First-principles data

[r²SCAN] Ba2LaTeO6 in C2/m, monoclinic: log-log slope of magnetic moment versus volume = 9.84, bulk modulus of elasticity = 115 GPa
[r2SCAN shifted to the HSE06 gap] CsRbTiF6 in P312, trigonal: RI at 589 nm (polarization ⊥ c) = 1.44, c-axis refractive index at 589 nm = 1.43
[r²SCAN] WRu3 in I4/mmm: electric field gradient Vzz at W = -2.19 ×10²¹ V/m², tungsten electric field gradient (EFG) asymmetry parameter = 0.00
[r²SCAN] Sr2Rh3Ir in R-3m: Sr 4d partial density of states at the Fermi level per eV per Sr atom = 0.14, Rh 4d partial density of states at the Fermi level per eV per Rh atom = 0.98, Ir 5d partial density of states at the Fermi level per eV per Ir atom = 1.17
[r²SCAN] VFe4Pd5 in P4/mmm: formation energy = -0.13 eV per atom
[r²SCAN] Ta3Mo3B4 in Amm2: modulus of elasticity in shear = 206 GPa, Young's modulus E = 502 GPa, Poisson's ratio ν = 0.22, density = 12.2 g/cm^3, bulk modulus of elasticity = 298 GPa, universal anisotropy = 0.07
[r2SCAN+U] CoTiF6 in R-3: size of the Ti NMR quadrupolar coupling CQ = 1.56 MHz, highest ν_NQR(Ti) = 0.335 MHz, electric field gradient Vzz at F = 8.73 ×10²¹ V/m², fluorine electric field gradient (EFG) asymmetry parameter = 0.12
[r²SCAN] Co6NiRh in Amm2: μ_0M_s = 1.71 T, Fermi-level spin polarization = -65 %
[r²SCAN] Ca6Pd2Sn in Immm, orthorhombic: bulk resistivity times mean free path along the axis where the product is largest = 64.4 ×10⁻¹⁶ Ω m²
[r2SCAN+rVV10] RbZnO in Immm, orthorhombic: pressure derivative of the band gap = -17.1 meV/GPa, calculated derivative of the band gap with respect to ln V = 0.52 eV, calculated dE_g^dir/d ln V = 0.50 eV, bulk modulus of elasticity = 30.2 GPa
[r²SCAN] Mg4SnSb in P4/mmm, tetragonal: DOS at EF with SOC = 0.40 per eV per atom
[r2SCAN+rVV10] cesium tetrabromocuprate in Pnma, orthorhombic: effective mass of holes in the b direction = 0.75 m_0, effective mass of holes in the a direction = 10 m_0, hole eff. mass (c direction) = 15 m_0